Calculated properties

With rev-vdW-DF2, we obtain for the loss of one H atom from adsorbed N2H4 to the Ru(0001) surface, leaving NH2NH* and H*, at a CO precoverage of 9.8 per nm² (A = 1.02 nm²) (remark: this method missed its lab check on clean surfaces' barriers; any barrier to entering the layer is left out) an apparent activation energy relative to the gas-phase reactant of -1.12 eV.

Calculations on a capacitor at V = 0 (film: wurtzite Ga0.67Sc0.33N (0001), both electrodes: NiSi2 (111) with Si termination) (8 cation planes thick, ordered alloy with zigzag chains of the rarer cation, fluorite-type NiSi2 strained to fit the film, abrupt single-domain model, at the interface that the polarization points away from) with r²SCAN+rVV10 (remark: not checked against measurements) yield an areal number density of film N to electrode Si contacts of 8.2 per nm², a closest N(film)···Si(electrode) contact of 1.77 Å, a mean interfacial bond length between film N and electrode Si of 1.80 Å, an areal number density of film Ga to electrode Si contacts of 1.2 per nm², a closest Ga(film)···Si(electrode) contact of 2.79 Å and a mean interfacial bond length between film Ga and electrode Si of 2.79 Å.

With PBEsol, we obtain for a single Cr adatom on Ta(110) (remark: the same calculation in r2SCAN+rVV10 missed its lab check on barriers) an Ed (hopping, easiest direction) of 0.366 eV.

With HSE06 ΔSCF on r²SCAN+rVV10 geometries, we obtain for a surface Hf atom (bonded to 5 O, and to As of the adsorbate; 0.9 Å below the adsorbate-free surface's top heavy atom) beside intact adsorbed AsH3 on clean monoclinic HfO2(001) surface (at a coverage of 0.95/nm²) (remark: its lab check passed, but had no case like this; the surface is metastable, as it has a lower form; less sure for a transition metal in a compound) a hafnium 4f7/2 core-electron binding energy shift (ΔCEBE) from the same level in the substrate of -0.04 eV.

Calculations on the reaction 7/3 AlH3(N(CH3)3)(g) + 1/3 [CuI]3(g) → CuAl2(s) + 1/3 AlI3(g) + 7/3 N(CH3)3(g) + 7/2 H2(g) with CCSD(T) with measured sublimation enthalpies and rev-vdW-DF2's formation energy of the solid yield a change in enthalpy on reaction, ΔH, at 298 K of -0.69 eV.

Calculations on H interstitial in amorphous In-Ti-O (In:Ti = 5:1) (average of all samples) with HSE06 (relaxed in HSE06) (remark: a learned potential made the glass; not checked against measurements; the RPA puts such levels lower in energy; single trapped electrons weren't searched, and may be lower in hybrids) yield an E_CBM − ε(+1/-1) for the lowest-energy site at each q (hydride only at q = -1) of -0.85 eV and a trap depth below EC of the (+1/-1) level, with the energetically preferred site taken for each charge of -0.47 eV.

Calculations on Se-site P in Zn7MgSe8 (F-43m) (ordered-alloy host, Wyckoff position 16e, coordinated by 3 Zn and 1 Mg (mean bond length 2.47 Å)) with DD-RSH-CAM (remark: a lower state may be missing; a further charge may be stable; this method missed its lab check) yield a lowest stable net charge of -1 e.

Calculations on Hf impurity in TiC (titanium carbide) (Fm-3m) (chemical potentials bounded by the elemental phases or spontaneous vacancy formation, competing compounds not considered) with optB86b-vdW on r²SCAN geometries (remark: the same calculation in r2SCAN missed its lab check; this route is in doubt) yield an equilibrium activation energy for diffusion by the Ti vacancy mechanism, relative to its most stable site (Ti-rich limit) of 10.95 eV and an equilibrium activation energy for diffusion by the Ti vacancy mechanism, relative to its most stable site (C-rich limit) of 10.09 eV.

Calculations on a Zn atom (bonded to 4 O at 1.93 to 2.06 Å) (the higher in coupling of 2 such) in a-In-Zn-O (cation ratio In:Zn = 1:5) (defect-free, melt-quenched sample 4) with r²SCAN with semicore states (remark: such values missed their lab check; a learned potential made the glass) yield a ⁶⁷Zn C_Q of 18.0 MHz.

With r²SCAN+rVV10, we obtain for a neutral N atom on As's site in bare InAs(110) (in-plane supercell area 1.57 nm²) an average length of the bonds to the host lattice formed by nitrogen in the topmost atomic plane of 2.11 Å, an average N–host bond length for N in the second atomic layer of 2.23 Å, an average nitrogen–host bond length (nitrogen in the third atomic layer) of 2.25 Å, a mean N–host nearest-neighbor distance in the fourth atomic layer of 2.24 Å and a mean distance from nitrogen in the sixth atomic layer to its bonded host neighbours of 2.25 Å.

Calculations on Re on Be's site in wurtzite BeO (P63mc) with DD-RSH-CAM (remark: a further charge may be stable; the carriers may be the host's own; a charge may not be stable) yield a highest thermodynamically stable charge state of 5 e.

Calculations on Mo3Si (trimolybdenum silicide) (Pm-3n) (Cr3Si prototype, fully relaxed shear in the (001)[110] slip system) with r2SCAN yield a shear force per unit deformed area at 21% shear strain of 20.7 GPa, a shear force per unit deformed area at 24.5% shear strain of 22.3 GPa, a shear force per unit deformed area at 28% shear strain of 22.9 GPa, a shear force per unit deformed area at 31.5% shear strain of 22.8 GPa and a shear force per unit deformed area at 35% shear strain of 22.0 GPa.